Computed values

AuIrTi4 (P4/mmm) | SevenNet-0 (machine-learned potential) | arithmetic mean of the Voigt and Reuss shear moduli: 34.13 GPa | polycrystalline Young's modulus (Hill): 95.56 GPa | elastic tensor component C11: 191.8 GPa | elastic tensor component C12: 145.9 GPa | elastic tensor component C13: 143.2 GPa | elastic tensor component C33: 185.1 GPa
Pb5S3Se3Sn (P4/mmm) | SOGGA | arithmetic mean of the Voigt and Reuss shear moduli: 30.56 GPa | polycrystalline Young's modulus (Hill): 78.15 GPa | elastic tensor component C11: 98.63 GPa | elastic tensor component C12: 65.48 GPa | elastic tensor component C13: 12.88 GPa | elastic tensor component C33: 149.5 GPa
Ni2Sn2TaY (R3m) | MACE-MPA-0 (machine-learned potential) | arithmetic mean of the Voigt and Reuss shear moduli: 54.44 GPa | polycrystalline Young's modulus (Hill): 141.0 GPa | elastic tensor component C11: 192.0 GPa | elastic tensor component C12: 81.30 GPa | elastic tensor component C13: 78.75 GPa | elastic tensor component C33: 170.2 GPa
Au8GaZn2 (C2/m) | PET-MAD-S 1.6 (machine-learned potential) | arithmetic mean of the Voigt and Reuss shear moduli: 14.64 GPa | polycrystalline Young's modulus (Hill): 41.91 GPa | Voigt-Reuss-Hill Poisson ratio ν_VRH: 0.431 | vL (polycrystal): 2.781 km/s | polycrystalline shear wave velocity: 0.967 km/s | Debye temperature ΘD from the average sound velocity: 127.0 K
Au2In2Sc3Zn2 (Cm) | SevenNet-0 (machine-learned potential) | arithmetic mean of the Voigt and Reuss shear moduli: 15.81 GPa | polycrystalline Young's modulus (Hill): 44.48 GPa | Voigt-Reuss-Hill Poisson ratio ν_VRH: 0.406 | vL (polycrystal): 3.482 km/s | polycrystalline shear wave velocity: 1.383 km/s | Debye temperature ΘD from the average sound velocity: 172.3 K
CsAcS2 (P63/mmc) | r2SCAN | arithmetic mean of the Voigt and Reuss shear moduli: 19.26 GPa | polycrystalline Young's modulus (Hill): 49.03 GPa | elastic tensor component C11: 67.40 GPa | elastic tensor component C12: 25.34 GPa | elastic tensor component C13: 20.66 GPa
CoPS (P213) | PBEsol | arithmetic mean of the Voigt and Reuss shear moduli: 138.9 GPa | polycrystalline Young's modulus (Hill): 330.5 GPa | elastic tensor component C11: 421.2 GPa | elastic tensor component C12: 55.87 GPa | elastic tensor component C44: 115.5 GPa
AsAu3Ba2Sn4 (P-4m2) | PET-MAD-S 1.6 (machine-learned potential) | arithmetic mean of the Voigt and Reuss shear moduli: 18.82 GPa | polycrystalline Young's modulus (Hill): 50.98 GPa | elastic tensor component C11: 82.90 GPa | elastic tensor component C12: 41.00 GPa | elastic tensor component C13: 49.70 GPa | elastic tensor component C33: 79.17 GPa
Al4Co2NiRu (Pmm2) | MACE-MPA-0 (machine-learned potential) | arithmetic mean of the Voigt and Reuss shear moduli: 105.1 GPa | polycrystalline Young's modulus (Hill): 265.5 GPa | Voigt-Reuss-Hill Poisson ratio ν_VRH: 0.264 | vL (polycrystal): 7.079 km/s | polycrystalline shear wave velocity: 4.011 km/s | Debye temperature ΘD from the average sound velocity: 576.0 K
CaCuZnGe2 (I-4m2) | PET-OMat-S (machine-learned potential) | arithmetic mean of the Voigt and Reuss shear moduli: 37.80 GPa | polycrystalline Young's modulus (Hill): 95.82 GPa | elastic tensor component C11: 126.1 GPa | elastic tensor component C12: 27.67 GPa | elastic tensor component C13: 42.56 GPa | elastic tensor component C33: 144.9 GPa
Al7Ti (Fm-3m) | PET-OMat-S (machine-learned potential) | arithmetic mean of the Voigt and Reuss shear moduli: 40.86 GPa | polycrystalline Young's modulus (Hill): 106.8 GPa | elastic tensor component C11: 140.1 GPa | elastic tensor component C12: 67.93 GPa | elastic tensor component C44: 44.40 GPa | Voigt-Reuss-Hill Poisson ratio ν_VRH: 0.306
AlO3Sc (P21/m) | PBEsol | arithmetic mean of the Voigt and Reuss shear moduli: 72.77 GPa | polycrystalline Young's modulus (Hill): 188.6 GPa | Voigt-Reuss-Hill Poisson ratio ν_VRH: 0.296 | vL (polycrystal): 8.627 km/s | polycrystalline shear wave velocity: 4.644 km/s [expt.: AlO3Sc (Pnma): transverse speed of sound 4.86 km/s (polycrystal, bulk density 4.15 g/cm3); AlO3Sc (perovskite, Pnma): shear modulus 140 GPa (isotropic aggregate), longitudinal speed of sound 10.08 km/s (isotropic aggregate)]
HgAl4P4Te (R3m) | MACE-MPA-0 (machine-learned potential) | arithmetic mean of the Voigt and Reuss shear moduli: 22.37 GPa | polycrystalline Young's modulus (Hill): 61.37 GPa | elastic tensor component C11: 121.1 GPa | elastic tensor component C12: 57.63 GPa | elastic tensor component C13: 54.66 GPa | elastic tensor component C33: 144.5 GPa
C16H4Br4N4 (P-1) | rVV10 | arithmetic mean of the Voigt and Reuss shear moduli: 7.31 GPa | polycrystalline Young's modulus (Hill): 19.34 GPa | Voigt-Reuss-Hill Poisson ratio ν_VRH: 0.323
C4SiTi2W (P3m1) | PET-OMat-S (machine-learned potential) | arithmetic mean of the Voigt and Reuss shear moduli: 60.64 GPa | polycrystalline Young's modulus (Hill): 163.6 GPa | elastic tensor component C11: 269.7 GPa | elastic tensor component C12: 116.6 GPa | elastic tensor component C13: 143.4 GPa | elastic tensor component C33: 282.3 GPa
Cd2Hg2SeTe3 (P3m1) | MACE-MPA-0 (machine-learned potential) | arithmetic mean of the Voigt and Reuss shear moduli: 12.42 GPa | polycrystalline Young's modulus (Hill): 33.23 GPa | elastic tensor component C11: 53.83 GPa | elastic tensor component C12: 30.80 GPa | elastic tensor component C13: 20.51 GPa | elastic tensor component C33: 57.70 GPa
ZrSi5N8 (I-4) | GFN1-xTB (tight binding) (remark: doubtful: the cell is unstable against strain in DFT) | arithmetic mean of the Voigt and Reuss shear moduli: 59.34 GPa | polycrystalline Young's modulus (Hill): 161.6 GPa | elastic tensor component C11: 249.4 GPa | elastic tensor component C12: 183.9 GPa | elastic tensor component C13: 160.9 GPa | elastic tensor component C33: 241.9 GPa
AsBa3Br2Cl (P4/mmm) | PET-OMat-S (machine-learned potential) | arithmetic mean of the Voigt and Reuss shear moduli: 15.56 GPa | polycrystalline Young's modulus (Hill): 38.78 GPa | elastic tensor component C11: 63.41 GPa | elastic tensor component C12: 7.25 GPa | elastic tensor component C13: 6.70 GPa | elastic tensor component C33: 60.92 GPa
IrO6Sr2Zr (C2/m) | MACE-MPA-0 (machine-learned potential) | arithmetic mean of the Voigt and Reuss shear moduli: 55.91 GPa | polycrystalline Young's modulus (Hill): 149.4 GPa | Voigt-Reuss-Hill Poisson ratio ν_VRH: 0.337 | vL (polycrystal): 5.768 km/s | polycrystalline shear wave velocity: 2.863 km/s | Debye temperature ΘD from the average sound velocity: 401.7 K
BW (I41/amd), keeping the MnB lattice | PET-OMat-S (machine-learned potential) | arithmetic mean of the Voigt and Reuss shear moduli: 387.8 GPa | polycrystalline Young's modulus (Hill): 1007 GPa | elastic tensor component C11: 1164 GPa | elastic tensor component C12: 667.2 GPa | elastic tensor component C13: 595.1 GPa | elastic tensor component C33: 1490 GPa [expt.: unstrained BW (β, orthorhombic Bf CrB-type, Cmcm): Young's modulus 608 GPa]
Cu2O4Sc (I41/a) | MACE-MPA-0 (machine-learned potential) | arithmetic mean of the Voigt and Reuss shear moduli: 62.14 GPa | polycrystalline Young's modulus (Hill): 166.0 GPa | elastic tensor component C11: 256.1 GPa | elastic tensor component C12: 123.1 GPa | elastic tensor component C13: 108.0 GPa | elastic tensor component C33: 330.6 GPa
Ag2Co2Cu (R3m) | EAM (force field) | arithmetic mean of the Voigt and Reuss shear moduli: 44.13 GPa | polycrystalline Young's modulus (Hill): 120.0 GPa | elastic tensor component C11: 215.6 GPa | elastic tensor component C12: 110.5 GPa | elastic tensor component C13: 98.26 GPa | elastic tensor component C33: 234.1 GPa
Al4CuMn (P4/mmm) | PET-OMat-S (machine-learned potential) | arithmetic mean of the Voigt and Reuss shear moduli: 63.22 GPa | polycrystalline Young's modulus (Hill): 162.1 GPa | elastic tensor component C11: 157.8 GPa | elastic tensor component C12: 111.9 GPa | elastic tensor component C13: 90.86 GPa | elastic tensor component C33: 214.4 GPa
Ag2HgSe3SnTe (Cm) | r2SCAN | arithmetic mean of the Voigt and Reuss shear moduli: 12.76 GPa | polycrystalline Young's modulus (Hill): 34.96 GPa | Voigt-Reuss-Hill Poisson ratio ν_VRH: 0.370 | vL (polycrystal): 3.124 km/s | polycrystalline shear wave velocity: 1.421 km/s | Debye temperature ΘD from the average sound velocity: 154.3 K
AuPSr (I-4m2) | HISS | arithmetic mean of the Voigt and Reuss shear moduli: 35.50 GPa | polycrystalline Young's modulus (Hill): 91.56 GPa | elastic tensor component C11: 133.7 GPa | elastic tensor component C12: 31.97 GPa | elastic tensor component C13: 42.27 GPa | elastic tensor component C33: 156.2 GPa
Al4AsIn2N5 (P3m1) | PET-OMat-S (machine-learned potential) | arithmetic mean of the Voigt and Reuss shear moduli: 47.53 GPa | polycrystalline Young's modulus (Hill): 127.0 GPa | elastic tensor component C11: 198.8 GPa | elastic tensor component C12: 89.32 GPa | elastic tensor component C13: 84.79 GPa | elastic tensor component C33: 245.8 GPa
F4HLi5 (C2/m) | PET-MAD-S 1.6 (machine-learned potential) | arithmetic mean of the Voigt and Reuss shear moduli: 52.71 GPa | polycrystalline Young's modulus (Hill): 124.0 GPa | Voigt-Reuss-Hill Poisson ratio ν_VRH: 0.176 | vL (polycrystal): 7.589 km/s | polycrystalline shear wave velocity: 4.757 km/s | Debye temperature ΘD from the average sound velocity: 781.0 K
Mo3Nb4Ru (Pmmm) | PET-OMat-S (machine-learned potential) | arithmetic mean of the Voigt and Reuss shear moduli: 79.61 GPa | polycrystalline Young's modulus (Hill): 212.8 GPa | Voigt-Reuss-Hill Poisson ratio ν_VRH: 0.337 | vL (polycrystal): 5.853 km/s | polycrystalline shear wave velocity: 2.904 km/s | Debye temperature ΘD from the average sound velocity: 379.4 K
GaPPd2Sr (I4mm) | SevenNet-l3i5 (machine-learned potential) | arithmetic mean of the Voigt and Reuss shear moduli: 28.41 GPa | polycrystalline Young's modulus (Hill): 76.35 GPa | elastic tensor component C11: 124.0 GPa | elastic tensor component C12: 41.65 GPa | elastic tensor component C13: 71.68 GPa | elastic tensor component C33: 121.2 GPa
4H-Ge | optB88-vdW | arithmetic mean of the Voigt and Reuss shear moduli: 40.83 GPa | polycrystalline Young's modulus (Hill): 98.22 GPa | elastic tensor component C11: 112.5 GPa | elastic tensor component C12: 28.12 GPa | elastic tensor component C13: 21.98 GPa | elastic tensor component C33: 126.7 GPa [expt.: Ge (Fd-3m): shear modulus 56.4 GPa (isotropic-solid value), Young's modulus 130 GPa]
Ni3Y2 (Cmce) | SevenNet-0 (machine-learned potential) | arithmetic mean of the Voigt and Reuss shear moduli: 25.03 GPa | polycrystalline Young's modulus (Hill): 69.34 GPa | Voigt-Reuss-Hill Poisson ratio ν_VRH: 0.385 | vL (polycrystal): 4.487 km/s | polycrystalline shear wave velocity: 1.942 km/s | Debye temperature ΘD from the average sound velocity: 250.6 K
B5P3As2 (C2) | PET-MAD-S 1.6 (machine-learned potential) | arithmetic mean of the Voigt and Reuss shear moduli: 141.8 GPa | polycrystalline Young's modulus (Hill): 325.8 GPa | Voigt-Reuss-Hill Poisson ratio ν_VRH: 0.149 | Vickers hardness HV from an empirical formula: 21.41 GPa | vL (polycrystal): 9.307 km/s | polycrystalline shear wave velocity: 5.979 km/s